[r2SCAN shifted to the HSE06 gap] Mg2InCr3S8 (R-3m): refractive index extrapolated to infinite wavelength = 2.56, electronic contribution to the dielectric constant = 6.53, 589 nm refractive index = 2.77, birefringence in the long-wavelength limit = 0.049, birefringence at 589 nm = 0.078, energy at which direct absorption first reaches 1 per micrometre = 2.80 eV
[r2SCAN shifted to the HSE06 gap] BaScNpO6 (P-31c): refractive index extrapolated to infinite wavelength = 2.00, electronic contribution to the dielectric constant = 3.99, 589 nm refractive index = 2.06, birefringence in the long-wavelength limit = 0.125, birefringence at 589 nm = 0.142, Abbe number (ν_d) = 19
[r2SCAN+U shifted to the HSE06 gap] Li2Mn3TeO8 (C2/c): refractive index extrapolated to infinite wavelength = 1.97, electronic contribution to the dielectric constant = 3.89, 589 nm refractive index = 2.17, birefringence in the long-wavelength limit = 0.050, birefringence at 589 nm = 0.221, energy at which direct absorption first reaches 1 per micrometre = 2.12 eV
[r2SCAN+U+rVV10 shifted to the HSE06 gap] NaIn2TiBr6 (P-1): refractive index extrapolated to infinite wavelength = 2.10, electronic contribution to the dielectric constant = 4.39, 589 nm refractive index = 2.22, birefringence in the long-wavelength limit = 0.057, birefringence at 589 nm = 0.097, energy at which direct absorption first reaches 1 per micrometre = 2.42 eV
[r2SCAN shifted to the HSE06 gap] SmCu2O4 (C2/c): refractive index extrapolated to infinite wavelength = 2.59, electronic contribution to the dielectric constant = 6.72, 589 nm refractive index = 3.60, birefringence in the long-wavelength limit = 0.617, birefringence at 589 nm = 1.077, energy at which direct absorption first reaches 1 per micrometre = 1.89 eV
[r2SCAN+rVV10 shifted to the HSE06 gap] KTbSnCl6 (P-31c): refractive index extrapolated to infinite wavelength = 1.81, electronic contribution to the dielectric constant = 3.27, 589 nm refractive index = 1.86, birefringence in the long-wavelength limit = 0.063, birefringence at 589 nm = 0.073, Abbe number (ν_d) = 23
[r2SCAN+rVV10 shifted to the HSE06 gap] C19H15BrO3 (P-1): refractive index extrapolated to infinite wavelength = 1.88, electronic contribution to the dielectric constant = 3.52, 589 nm refractive index = 1.99, birefringence in the long-wavelength limit = 0.477, birefringence at 589 nm = 0.641, Abbe number (ν_d) = 8.4
[r2SCAN+rVV10 shifted to the HSE06 gap] Cs3Ge2Br7 (I4/mmm): refractive index extrapolated to infinite wavelength = 2.32, electronic contribution to the dielectric constant = 5.37, 589 nm refractive index = 2.70, birefringence in the long-wavelength limit = 0.288, birefringence at 589 nm = 0.590, energy at which direct absorption first reaches 1 per micrometre = 1.44 eV
[r2SCAN shifted to the HSE06 gap] KCu7S4 (P1): refractive index extrapolated to infinite wavelength = 2.89, electronic contribution to the dielectric constant = 8.38, 589 nm refractive index = 3.26, birefringence in the long-wavelength limit = 0.176, birefringence at 589 nm = 0.156, energy at which direct absorption first reaches 1 per micrometre = 1.50 eV
[r2SCAN shifted to the HSE06 gap] Rb2CdO2 (Pbcn): refractive index extrapolated to infinite wavelength = 1.84, electronic contribution to the dielectric constant = 3.38, 589 nm refractive index = 1.92, birefringence in the long-wavelength limit = 0.111, birefringence at 589 nm = 0.120, energy at which direct absorption first reaches 1 per micrometre = 2.79 eV
[r2SCAN shifted to the HSE06 gap + spin-orbit coupling] Cs5NpS6 (C2/m): refractive index extrapolated to infinite wavelength = 2.16, electronic contribution to the dielectric constant = 4.65, 589 nm refractive index = 2.21, birefringence in the long-wavelength limit = 0.023, birefringence at 589 nm = 0.046, energy at which direct absorption first reaches 1 per micrometre = 1.74 eV
[r2SCAN+rVV10 shifted to the HSE06 gap] Na3Ag3Sb2 (R-3m): refractive index extrapolated to infinite wavelength = 3.77, electronic contribution to the dielectric constant = 14.2, 589 nm refractive index = 4.48, birefringence in the long-wavelength limit = 0.001, birefringence at 589 nm = 1.411, energy at which direct absorption first reaches 1 per micrometre = 0.96 eV
[r2SCAN shifted to the HSE06 gap] Cs2KLuF6 (Fm-3m): refractive index extrapolated to infinite wavelength = 1.46, electronic contribution to the dielectric constant = 2.13, 589 nm refractive index = 1.47, Abbe number (ν_d) = 100, energy at which direct absorption first reaches 1 per micrometre = 8.78 eV, calculated absorption onset energy minus bandgap = 0.28 eV
[r2SCAN+rVV10 shifted to the HSE06 gap] C14H8AgN5 (C2/c): refractive index extrapolated to infinite wavelength = 1.89, electronic contribution to the dielectric constant = 3.56, 589 nm refractive index = 1.96, birefringence in the long-wavelength limit = 0.425, birefringence at 589 nm = 0.473, Abbe number (ν_d) = 12
[r2SCAN shifted to the HSE06 gap] Ba3NbO6 (P1): refractive index extrapolated to infinite wavelength = 2.04, electronic contribution to the dielectric constant = 4.18, 589 nm refractive index = 2.18, birefringence in the long-wavelength limit = 0.231, birefringence at 589 nm = 0.405, energy at which direct absorption first reaches 1 per micrometre = 2.44 eV
[r2SCAN shifted to the HSE06 gap] LiLaNp2O8 (Cmmm): refractive index extrapolated to infinite wavelength = 2.07, electronic contribution to the dielectric constant = 4.29, 589 nm refractive index = 2.13, birefringence in the long-wavelength limit = 0.311, birefringence at 589 nm = 0.356, Abbe number (ν_d) = 24
[r2SCAN shifted to the HSE06 gap] IrGa3 (P42/mnm): refractive index extrapolated to infinite wavelength = 5.44, electronic contribution to the dielectric constant = 29.6, 589 nm refractive index = 4.61, birefringence in the long-wavelength limit = 0.881, birefringence at 589 nm = 1.493, energy at which direct absorption first reaches 1 per micrometre = 0.49 eV
[r2SCAN shifted to the HSE06 gap] NaCd2AlF8 (Cmmm): refractive index extrapolated to infinite wavelength = 1.44, electronic contribution to the dielectric constant = 2.08, 589 nm refractive index = 1.45, birefringence in the long-wavelength limit = 0.021, birefringence at 589 nm = 0.022, Abbe number (ν_d) = 84
[r2SCAN shifted to the HSE06 gap] CuCmOS (P4/nmm): refractive index extrapolated to infinite wavelength = 2.62, electronic contribution to the dielectric constant = 6.85, 589 nm refractive index = 2.79, birefringence in the long-wavelength limit = 0.099, birefringence at 589 nm = 0.139, energy at which direct absorption first reaches 1 per micrometre = 2.63 eV
[r2SCAN+rVV10 shifted to the HSE06 gap] Ag2GaSbSe4 (I-4): refractive index extrapolated to infinite wavelength = 3.04, electronic contribution to the dielectric constant = 9.25, 589 nm refractive index = 3.11, birefringence in the long-wavelength limit = 0.042, birefringence at 589 nm = 0.266, energy at which direct absorption first reaches 1 per micrometre = 1.76 eV
[r2SCAN shifted to the HSE06 gap] anglesite (PbSO4) (Pnma): refractive index extrapolated to infinite wavelength = 1.87, electronic contribution to the dielectric constant = 3.51, 589 nm refractive index = 1.90, birefringence in the long-wavelength limit = 0.024, birefringence at 589 nm = 0.025, Abbe number (ν_d) = 45 [measured: refractive index 1.88 (anglesite, at 589 nm, single value), size of the birefringence 0.017 (anglesite, single crystal, at 589 nm, natural gem crystal)]
[r2SCAN+U shifted to the HSE06 gap] CrTiO4 (P2/c): refractive index extrapolated to infinite wavelength = 2.87, electronic contribution to the dielectric constant = 8.22, 589 nm refractive index = 2.81, birefringence in the long-wavelength limit = 0.797, birefringence at 589 nm = 0.471, energy at which direct absorption first reaches 1 per micrometre = 1.76 eV
[r2SCAN+rVV10 shifted to the HSE06 gap] K2AlBr5 (I4mm): refractive index extrapolated to infinite wavelength = 1.71, electronic contribution to the dielectric constant = 2.93, 589 nm refractive index = 1.74, birefringence in the long-wavelength limit = 0.046, birefringence at 589 nm = 0.051, Abbe number (ν_d) = 35
[r2SCAN+rVV10 shifted to the HSE06 gap] Ba6Sb2PN (P2_1/c): refractive index extrapolated to infinite wavelength = 2.76, electronic contribution to the dielectric constant = 7.64, 589 nm refractive index = 3.49, birefringence in the long-wavelength limit = 0.072, birefringence at 589 nm = 0.196, energy at which direct absorption first reaches 1 per micrometre = 1.80 eV
[r2SCAN+U shifted to the HSE06 gap] Fe-Cl boracite (R3c): refractive index extrapolated to infinite wavelength = 1.74, electronic contribution to the dielectric constant = 3.03, 589 nm refractive index = 1.76, birefringence in the long-wavelength limit = 0.024, birefringence at 589 nm = 0.025, Abbe number (ν_d) = 58 [measured: refractive index 1.731 (congolite, at 589 nm, along c)]
[r2SCAN+rVV10 shifted to the HSE06 gap] FrAlSe2 (C2/c): refractive index extrapolated to infinite wavelength = 2.04, electronic contribution to the dielectric constant = 4.17, 589 nm refractive index = 2.11, birefringence in the long-wavelength limit = 0.075, birefringence at 589 nm = 0.083, Abbe number (ν_d) = 21
[r2SCAN shifted to the HSE06 gap] Li3TiF8 (Cmcm): refractive index extrapolated to infinite wavelength = 1.53, electronic contribution to the dielectric constant = 2.33, 589 nm refractive index = 1.55, birefringence in the long-wavelength limit = 0.156, birefringence at 589 nm = 0.186, Abbe number (ν_d) = 28
[r2SCAN shifted to the HSE06 gap + spin-orbit coupling] lead tetraborate (Pmn2_1): refractive index extrapolated to infinite wavelength = 1.91, electronic contribution to the dielectric constant = 3.66, 589 nm refractive index = 1.94, birefringence in the long-wavelength limit = 0.005, birefringence at 589 nm = 0.006, Abbe number (ν_d) = 45 [measured: refractive index 1.935 (at 589 nm, higher of two listed indices)]
[r2SCAN shifted to the HSE06 gap + spin-orbit coupling] copper monoiodide (P3m1): refractive index extrapolated to infinite wavelength = 2.32, electronic contribution to the dielectric constant = 5.41, 589 nm refractive index = 2.44, birefringence in the long-wavelength limit = 0.071, birefringence at 589 nm = 0.084, energy at which direct absorption first reaches 1 per micrometre = 2.95 eV [measured: CuI (marshite, F-43m): refractive index 2.345 (at 589 nm); CuI (zincblende, F-43m): electronic permittivity 5.5]
[r2SCAN shifted to the HSE06 gap] NaIn(SeO4)2 (C2/m): refractive index extrapolated to infinite wavelength = 1.71, electronic contribution to the dielectric constant = 2.91, 589 nm refractive index = 1.73, birefringence in the long-wavelength limit = 0.043, birefringence at 589 nm = 0.045, Abbe number (ν_d) = 45
[r2SCAN+rVV10 shifted to the HSE06 gap] Nb3SeI6Br (P3m1): refractive index extrapolated to infinite wavelength = 2.94, electronic contribution to the dielectric constant = 8.63, 589 nm refractive index = 2.93, birefringence in the long-wavelength limit = 0.341, birefringence at 589 nm = 1.029, energy at which direct absorption first reaches 1 per micrometre = 1.29 eV
[r2SCAN shifted to the HSE06 gap] LuMoO4Br (P-1): refractive index extrapolated to infinite wavelength = 2.05, electronic contribution to the dielectric constant = 4.20, 589 nm refractive index = 2.11, birefringence in the long-wavelength limit = 0.110, birefringence at 589 nm = 0.121, Abbe number (ν_d) = 23